Calculated properties

compound; space group; case; measured; method; remark; result
monoclinic ordered Hf0.25Ti0.75O2; No. 13; point defect Au(Ti); -; r2SCAN, against HSE06's band edges; -; "defect's donor level, below the conduction-band bottom 2.55 eV; defect's acceptor level, above the valence-band top 1.92 eV; defect's deepest level, from the nearer band edge 1.92 eV"
CuPt-ordered In0.5Ga0.5P; No. 160; carriers: electrons; -; HSE06; -; "electron mass in HSE06, in the lightest direction 0.11 mₑ; electron mass in HSE06, in the heaviest direction 0.18 mₑ; assured density-of-states mass of the electrons in HSE06 0.12 mₑ; complexity factor of the electrons in HSE06 1; assured complexity factor of the electrons in HSE06 1; least vertical distance from the electrons' band to the next, near its edge, in HSE06 0.98 eV"
monoclinic Pb3Te2Br2; No. 12; -; -; r2SCAN+rVV10; -; "density 6.87 g/cm³; energy above competing phases 50 meV/atom; cohesive energy 3.15 eV/atom"
monoclinic Pb16Zn4Ti3SnNb8O48; No. 8; -; -; HSE06; -; calculated band gap 2.90 eV
monoclinic TmPt3Si2; No. 12; -; -; r²SCAN; 4f moments left out; magnetic moment 0.00 μB/atom
tetragonal Ag2CdSnTe4; No. 82; -; -; HSE06; -; magnetic moment 0.00 μB/atom
trigonal Ga4Al2O9; No. 165; carriers: holes; -; HSE06; -; "hole mass in HSE06, in the lightest direction 2.15 mₑ; hole mass in HSE06, in the heaviest direction 2.22 mₑ; assured density-of-states mass of the holes in HSE06 3.13 mₑ; complexity factor of the holes in HSE06 5.2; assured complexity factor of the holes in HSE06 2.0; least vertical distance from the holes' band to the next, near its edge, in HSE06 0.02 eV"
ferropseudobrookite (FeTi2O5); -; -; -; HSE06; -; magnetic moment 0.00 μB/atom
AgAuS; P21/m; -; -; r²SCAN; -; formation energy -0.10 eV/atom
Cu3Si; P63/mmc; element: Si, hole: whole; -; r2SCAN, with a whole hole; -; "first inflection of the Si K edge with a whole hole 1839.7 eV; first peak of the Si K edge with a whole hole 1842.1 eV; cross-section at the first peak of the Si K edge with a whole hole 0.155 Mb; tallest peak of the Si K edge with a whole hole 1847.4 eV"
Mg(ClO4)2·2H2O; C2/m; -; formation enthalpy = -291.3 kcal/mol for Mg(ClO4)2(H2O)2 (298 K); r2SCAN+rVV10; -; formation energy -0.79 eV/atom
Na2Ni(CN)4·3H2O; P-1; -; -; r²SCAN; -; formation energy -0.55 eV/atom
trigonal RhCu2(10-10) slab; No. 164; -; -; r²SCAN; -; work function 4.65 eV
α-CoSn3; -; -; -; LDA; -; "density 8.78 g/cm³; energy above competing phases -2 meV/atom; states at Fermi level 0.39 per eV per atom"
triclinic Bi3TeS6(10-1) slab; No. 2; -; -; r2SCAN+rVV10; -; ionization potential 5.33 eV
ScMg5Pd6; P2/m; -; -; r²SCAN; -; bulk modulus 105 GPa
MgTa3Os4; I4/mmm; (100) surface; -; r²SCAN; -; work function 4.83 eV
rhombohedral Bi6TeO12(11-20) slab; No. 148; -; -; r²SCAN; -; surface energy 0.27 J/m2
triclinic Mg7ReO6(O2)5; No. 1; -; -; PBE0; -; "density 4.30 g/cm³; energy above competing phases 376 meV/atom"
tetragonal HfPd6Ge; No. 123; -; -; r²SCAN; -; magnetic moment 0.00 μB/atom
Ba2PdGe3; Fmmm; (010) surface; -; PBEsol; -; work function 1.42 eV
rhombohedral TmBiTe3; No. 160; -; -; HSE06; 4f levels left out; calculated band gap 1.47 eV
trigonal Cr5Si(01-12) slab; No. 164; -; -; RPBE; -; adsorption energy of O by RPBE -1.64 eV
triclinic Ni13Pd2; No. 2; point defect He(i); -; r²SCAN; -; "binding energy of one added He atom -3.13 eV; volume that one added He atom takes up 8.2 Å³; change of the cell's net moment with one He atom added -0.02 μB"
monoclinic Hf3FeSi3(001) slab; No. 12; -; -; r²SCAN; -; surface energy 1.93 J/m2
TiTe5; P2/m; -; -; r2SCAN+rVV10; -; magnetic moment 0.00 μB/atom
tetragonal Sc2PdIn; No. 123; neutral point defect V(Sc); -; r²SCAN; -; change of the net moment by a vacancy 0.00 μB
ScPt2In7; I4/mmm; (116) surface; -; r²SCAN; -; surface energy 0.87 J/m2
tetragonal RbInTe2; No. 140; neutral point defect V(In); -; r2SCAN+rVV10; -; change of the net moment by a vacancy 1 μB
cubic Ti2Rh6B(311) slab; No. 225; -; -; r²SCAN; -; work function 4.42 eV
hexagonal Y3GeN2(10-10) slab; No. 194; -; -; LDA; -; work function 2.90 eV
monoclinic Co2Al9(10-2) slab; No. 14; treated as non-magnetic; -; r²SCAN; -; surface energy 1.52 J/m2